Computed values

formula  space group  case  theory  vacuum work function [eV]
orthorhombic Pd$_2$GeSi(010) surface  Pmc2$_1$, #26  12.3-Å-thick slab  PBE  4.1